DFT results

CrMoN3Ti (P3m1), P = 6 GPa / GGA-PBEsol / total magnetic moment per atom: 0.33 μ_B/atom
FeNiO4Zn (Imma), +1% isotropic strain within the (100) plane / optB88-vdW / total magnetic moment per atom: 0.00 μ_B/atom